Calculated properties

At the DD-r2SCAN level, a vacancy–H defect pair (V_{O}–H_{i}) in monoclinic ZrO2 (ground-state configuration in each charge state) (remark: not checked against measurements) shows a transition level above valence band (-1/-2) of 5.53 eV, a pressure coefficient of the transition level's height above the valence band (-1/-2) of 11 meV/GPa and a pressure coefficient of the transition level's depth below the conduction band (-1/-2) of -9 meV/GPa.

According to HSE06 on r2SCAN+rVV10 geometries, Al0.67Sc0.33N in the NaCl (B1) structure containing 16.7% boron on the metal sites (fully relaxed, single Al24Sc16B8N48 SQS) (remark: the same calculation in r2SCAN+rVV10 missed its lab check) has an energy relative to the wurtzite phase of 128.8 meV per formula unit.

At the transition-state theory on HSE06-D3(BJ)//r2SCAN+rVV10 with a CCSD(T) cluster correction level, the etch step (*Si)(*SiH)2SiF + H2O(g) → (*SiH)2SiF(OH) + *SiH (H2O breaking the Si-Si back bond) on hydrogen-terminated silicon (110) with one Si-H bond per top-layer atom (periodic slab with a lateral area of 1.25 nm²) (remark: r2SCAN+rVV10 missed its lab check on barriers; a higher saddle may lie on the way) shows a log10 of the rate of crossing the barrier in s⁻¹ (from the gas at 1 Torr, per free site, 25 °C) of -18.6, a log10 of the rate of crossing the barrier in s⁻¹ (from the gas at 1 Torr, per free site, 250 °C) of -9.6, a log10 of the rate of crossing the barrier in s⁻¹ (from the gas at 1 Torr, per free site, 600 °C) of -4.7, a log10 of the rate constant of crossing the barrier in s⁻¹ (from the adsorbed state, 25 °C) of -12.6 and a log10 of the rate constant of crossing the barrier in s⁻¹ (from the adsorbed state, 250 °C) of -2.6.

At the PBE0-D3(BJ)//ωB97X-D3(BJ) level, the insertion MoO2Br2(g) + SiH2(g) → MoO2(SiH2Br)Br(g) (remark: the same calculation in ωB97M-V missed its lab check on transition metals' reaction enthalpies; a species has a lower, rearranged form) shows a reaction enthalpy at 298 K of -213.2 kJ/mol.

At the r2SCAN+rVV10 on rescaled rev-vdW-DF2 geometries level, Hf_Mo in MoSi2(112) (tetragonal, Si-terminated, site depth 5.0 Å) (remark: the same calculation in rev-vdW-DF2 missed its lab check on pure metals) shows a substitution energy (Hf taken from solid Hf, Mo returned to solid Mo) of 1.34 eV.

At the optB88-vdW//rev-vdW-DF2 level, the reaction Ru(CH3C(O)CHC(CH2)O)(acac)(CO)2* → Ru(acac)(CO)2* + CH3C(O)CHC(CH2)O* on Ru(10-15) (acac: acetylacetonate) (remark: the same calculation in rev-vdW-DF2 missed its lab check; the barrier may be far too high, as the path may not begin at the reactant's lowest pose) shows an activation barrier from the adsorbed reactant of 0.42 eV.

At the HSE06 (partly with r2SCAN force constants) + T-matrix and Boltzmann transport level, Cu in an interstitial position in beta-Ga2O3 (charge state +1, free-carrier scattering neglected, defect concentration 1 × 10²⁰ cm⁻³, directionally averaged) (remark: the same calculation in r2SCAN missed its lab check on dopants that give free carriers; the defect's scattering is probably a little low) shows a lattice thermal conductivity at 300 K (free paths limited by boundaries to 20 nm) of 4.99 W/(m K), a lattice thermal conductivity at 300 K (free paths limited by boundaries to 100 nm) of 7.65 W/(m K) and a lattice thermal conductivity at 300 K (free paths limited by boundaries to 1000 nm) of 11.3 W/(m K).

According to RPBE, a supported In_4 cluster on bare TiN(111), Ti-terminated (lowest-energy isomer identified, without surface reaction) (remark: the same calculation in r2SCAN+rVV10 missed its lab check; a larger cell may hold a lower, longer shape; the program warned about an electronic state; the slab's magnetism may be an artefact) has a binding energy per atom against isolated adatoms (positive if bound) of 0.21 eV and an energy to detach one atom as an isolated adatom of 0.40 eV.

According to r2SCAN+rVV10, scandium-doped wurtzite AlN (41.7% of cation sites) ((0001) layer biaxially strained by -1%, one quasi-random Al28Sc20N48 structure, one polar domain) (remark: not checked against measurements; functionals disagree widely) has a piezoelectric constant e33 of 2.42 C/m².

At the r2SCAN with semicore states level, a Ga atom (bonded to 4 O at 1.84 to 1.93 Å) in amorphous oxide of Ga and Zn in the atomic ratio 5:1 (non-defective cell, melt-quench realization 1) (remark: such values missed their lab check; a learned potential made the glass) shows a quadrupole coupling C_Q of ⁷¹Ga of 15.1 MHz.

At the scalar-relativistic PBE0 level, a single gas-phase pair of neutral B and Ga atoms (lowest potential curve found, separated-atom asymptote set to zero) (remark: not checked against measurements) shows an interaction energy (1.4 Å apart) of 3.523 eV, an interaction energy (1.5 Å apart) of 1.286 eV, an interaction energy (1.6 Å apart) of -0.169 eV and an interaction energy (1.8 Å apart) of -1.593 eV.

According to ωB97M-V/SMD//B3LYP-D4, the aqueous cleavage of the Hf-O bond of Hf(OH)3-OHf(OH)3 (a cluster model of HfO2) by acid hydrolysis with H3O⁺ (no further explicit waters, etchant at 1 mol/L, hydrolysis) (remark: this method missed its lab check; includes the metal's uptake of water; the metal may hold too few waters; with so few waters the separated reactants lie too high, so the etchant seems too reactive; forms with a further bridge, which can be much lower, were left out) has an electronic energy of the reactant complex relative to the separated reactants of -137.8 kJ/mol, an electronic energy of the transition state relative to the separated reactants (Hf-O breaks) of -67.5 kJ/mol and an electronic energy of the product complex relative to the separated reactants of -71.9 kJ/mol.

At the r2SCAN level, Li2 Sr3 (P42/mnm) (crystal structure from r2SCAN) (remark: the structure isn't fully relaxed) shows a product ρλ of resistivity and mean free path (constant mean free path, along a) of 33.8 ×10⁻¹⁶ Ω m², a product ρλ of resistivity and mean free path (constant mean free path, along c) of 31.1 ×10⁻¹⁶ Ω m² and a product ρλ of resistivity and mean free path (constant mean free path, from the conductivity's mean over directions) of 32.8 ×10⁻¹⁶ Ω m².

According to HSE06 on r2SCAN geometries, an O atom (bonded to 2 In and 1 Ga at 1.82 to 2.18 Å) in a-InGaZnO4 at a low density of 4.75 g/cm³ (non-defective cell, melt-quench realization 1) (remark: such values missed their lab check; a learned potential made the glass) has a quadrupole coupling C_Q of ¹⁷O of 4.56 MHz.

At the LDA on rescaled PBEsol geometries level, a large island, one atomic layer thick, on the (111) facet of Cu (Fm-3m) (reconstruction neglected, 2D equilibrium crystal shape at 0 K based on densely packed A (square microfacet) and B (triangular microfacet) ledges and open ledges along [11-2]) (remark: the same calculation in r2SCAN+rVV10 missed its lab check) shows a ratio of the island's greatest width to its least of 1.15, a share of the island's perimeter (taken by the A step) of 45 %, a share of the island's perimeter (taken by the B step) of 52 % and a share of the island's perimeter (taken by the open step along [11-2]) of 3 %.

According to transition-state theory on r2SCAN+rVV10, the reaction N-H* + Hf(NMe2)4 → N-Hf(NMe2)3* + HNMe2 (Hf(NMe2)4 = tetrakis(dimethylamido)hafnium) at a full inhibitor layer of HCOOH (bound by HCOOH + NH2* → CHO2* + NH3; 4.3 per nm²) on a-Si3N4 surface bearing 4.3 NH2 groups and 4.3 NH groups per nm² (cell footprint 1.16 nm², gas pressure set to 10 Pa) (remark: not checked against measurements; an unconfirmed saddle; its edge-sharing tetrahedra may be unusually reactive; one patch of a glass that a learned potential made; the slab has a lower form; with estimated vibrations) has a Arrhenius activation energy of the reaction from the adsorbed state (250 °C) of 0.65 eV, a log10 of the prefactor of the reaction from the adsorbed state in s⁻¹ (250 °C) of 13.1, a log10 of the rate constant of the reaction from the adsorbed state in s⁻¹ (250 °C) of 6.9, a log10 of the reverse rate constant in s⁻¹ (250 °C) of 7.7 and a log10 of the reaction probability per collision (250 °C) of -5.0.

According to ωB97X-D3(BJ), the pre-reaction complex for the gas-phase abstraction reaction Al(CH3)2Cl + Cl → Al(CH2)(CH3)Cl + HCl (multiplicity: doublet) has an entropy at 298 K and 1 bar relative to the separated reactants of -109.5 J/(mol K), a Al-Cl distance (additional bond between the two reactants) of 2.11 Å, a Al-Cl Mayer bond order (additional bond between the two reactants) of 1.15, a total Hirshfeld charge on the first reactant's atoms of 0.24 e and a net spin population on the first reactant's atoms of 0.97.

According to r2SCAN, He interstitial at the (0001) I2 stacking fault in Cd1 S1 (P63mc) (charge state 0) has a Bader charge of He (on the lowest site in the fault) of -0.05 e, a distance from He to its nearest atom (on the lowest site in the fault) of 2.609 Å, a Bader charge of He (far from the fault) of -0.05 e, a distance from He to its nearest atom (far from the fault) of 2.719 Å and a relaxation volume (far from the fault) of 2.9 Å³.

According to scalar-relativistic r2SCAN, a single gas-phase pair of neutral Cl and Hg atoms (pair potential normalized to the Coulomb repulsion of the bare nuclei, lowest electronic state obtained) (remark: not checked against measurements) has a screening function (0.7 Å apart) of 0.0230, a screening function (0.8 Å apart) of 0.0158, a screening function (0.9 Å apart) of 0.0109, a screening function (1 Å apart) of 0.00763, a screening function (1.1 Å apart) of 0.00541 and a screening function (1.2 Å apart) of 0.00385.

At the HSE06 level, a substitutional Ga impurity at the Bi site in rhombohedral Bi2Te3 (remark: a charge may not be stable; spin-orbit coupling matters here, and is left out; this method missed its lab check) shows a transition level above valence band (0/-2) of 0.68 eV and a transition level below conduction band (0/-2) of 0.16 eV.

According to ωB97M-V//ωB97X-D3(BJ), the unimolecular decomposition Nb(O)H2⁻ → O⁻ + NbH2 in vacuum (remark: not checked against measurements; unsure, as CCSD(T) disagrees) has a dissociation energy at 0 K of 7.71 eV.

At the RPBE on r2SCAN+rVV10 geometries level, isolated molybdenum atom on a free-standing hexagonal BN monolayer with a single boron vacancy (remark: not checked against measurements; leaving the opening costs more) shows a barrier to pass through the sheet from where it lands of 2.12 eV.

At the transition-state theory on RPBE//r2SCAN+rVV10 level, the reaction O-SiCl3* + NH3 → O-SiCl2(NH2)* + HCl (co-reactant's ligand exchange; following O-H* + SiCl4 → O-SiCl3* + HCl; the grafted Si is bonded to one O of the surface) on α-cristobalite SiO2(101) surface with a single-silanol density of 4.9 nm⁻² (1.63 nm² slab cell) (remark: r2SCAN+rVV10 missed its lab check on barriers; the products lie above the transition state) shows a log10 of the rate of crossing the barrier in s⁻¹ (from the gas at 1 Torr, per free site, 100 °C) of -2.4, a log10 of the rate of crossing the barrier in s⁻¹ (from the gas at 1 Torr, per free site, 200 °C) of -1.2, a log10 of the rate of crossing the barrier in s⁻¹ (from the gas at 1 Torr, per free site, 300 °C) of -0.5, a log10 of the rate of crossing the barrier in s⁻¹ (from the gas at 1 Torr, per free site, 400 °C) of 0.1, a log10 of the rate constant of crossing the barrier in s⁻¹ (from the adsorbed state, 100 °C) of 4.0 and a log10 of the rate constant of crossing the barrier in s⁻¹ (from the adsorbed state, 200 °C) of 5.9.

According to r2SCAN-D4//PBE0-D3(BJ), the gas-phase reaction SiCl3(NH2) → SiCl2(NH2) + Cl has a bond dissociation enthalpy at 298 K of 449.5 kJ/mol.

At the r2SCAN level, a free-standing 0.95 nm diameter [100] nanowire of TiSi2 (Fddd) (with a the shortest axis and c the longest, 24 atoms per repeat, as Ti8Si16, 300 K, current along the wire) (remark: not checked against measurements; partly reconstructed from the ideal cut; magnetic here, unlike the bulk, perhaps spuriously; functionals differ widely on its moments; its moments gain little, and may vanish with more k-points) shows a ballistic conductance (Fermi level shifted by -0.2 eV) of 2.21 G₀, a ballistic conductance (Fermi level shifted by -0.1 eV) of 1.79 G₀, a ballistic conductance (Fermi level shifted by +0.1 eV) of 2.87 G₀ and a ballistic conductance (Fermi level shifted by +0.2 eV) of 3.35 G₀.

At the r2SCAN+rVV10 level, ZrO2 in the monoclinic P21/c phase, Gd substituting on 12.5% of cation sites and F on 6.25% of anion sites (fully relaxed, single Zr28Gd4O60F4 SQS) (remark: not checked against measurements) shows a shortest edge of the pseudocubic cell of 5.201 Å, a middle edge of the pseudocubic cell of 5.257 Å and a longest edge of the pseudocubic cell of 5.350 Å.

According to ωB97M-V//ωB97X-D3(BJ), SiOCl2 → SiCl2 + O (gas phase) (remark: not checked against measurements) has a bond dissociation energy at 0 K of 5.35 eV.

According to HSE06 at r2SCAN's lattice, H in an interstitial position in 3C-SiC (3C polytype, charge +1, Cs symmetry, local vibrational mode: the 2nd highest of 2, a bend or wag of H across its bond to C) has a harmonic wavenumber of 1007 cm-1.

According to r2SCAN, Ga1 N1 (P63mc) (hexagonal wurtzite, tensile loading parallel to [2-1-10], cell otherwise free to deform) has a transverse strain (perpendicular to the load and to [0001], at 1% tensile strain) of -0.3 %, a transverse strain (perpendicular to the load and to [0001], at 2.5% tensile strain) of -0.8 %, a transverse strain (perpendicular to the load and to [0001], at 5% tensile strain) of -1.7 %, a transverse strain (perpendicular to the load and to [0001], at 7.5% tensile strain) of -2.5 %, a transverse strain (perpendicular to the load and to [0001], at 10% tensile strain) of -3.4 % and a transverse strain (perpendicular to the load and to [0001], at 12.5% tensile strain) of -4.3 %.

At the transition-state theory on HSE06-D3(BJ)//r2SCAN+rVV10 level, the reaction Ru(tmm)(CO)3 → Ru(tmm)(CO)2* + CO (Ru(tmm)(CO)3 = tricarbonyl(trimethylenemethane)ruthenium) at a full inhibitor layer of 3-hexyne (bound by hexyne + H* → C6H11*; 2.5 per nm²) on a-HfO2 (6.7 OH/nm²) (cell footprint 1.19 nm², gas pressure set to 10 Pa) (remark: not checked against measurements; a higher saddle may lie on the way; from a constrained structure, not a true saddle; one patch of a glass that a learned potential made; with estimated vibrations) shows a log10 of the rate constant of the reaction from the adsorbed state in s⁻¹ (250 °C) of -22.4.

At the ωB97M-V/SMD//B3LYP-D4 level, Si nitride Si-N bond cleavage by NH2O⁻ (Si(NH2)2F-NHSiH3 cluster, aqueous phase) (explicit solvation by 3 further H2O, 1 mol dm⁻³ etchant, by an associative mechanism) (remark: this method missed its lab check) shows a Gibbs energy of the third intermediate relative to the separated reactants (adduct, 25 °C) of 0.3 kJ/mol, a Gibbs energy of the fourth transition state relative to the separated reactants (H transfer, 25 °C) of 27.9 kJ/mol, a Gibbs energy of the fourth intermediate relative to the separated reactants (adduct, 25 °C) of 26.9 kJ/mol and a Gibbs energy of the product complex relative to the separated reactants (25 °C) of -39.9 kJ/mol.

At the optB88-vdW//r2SCAN+rVV10 level, tetrakis(dimethylamido)hafnium adsorbed on a full inhibitor layer of 1,3-diisopropylimidazol-2-ylidene (bound by IiPr → C9H15N2* + ½ H2; 1.3 per nm²), less one molecule per cell, on clean W(110) surface (lateral cell area: 1.48 nm²) (remark: not checked against measurements; its electronic state is in doubt) shows a molecular adsorption energy (negative if bound) of -2.48 eV.